Calculated properties

triclinic La7GaO12 (P1, no. 1) / SevenNet-l3i5 (machine-learned potential) (remark: doubtful: the cell and its end members may not have kept one structure) / E_mix (ref. La2O3 and Ga2O3, both Pbcn) 29.59 meV per atom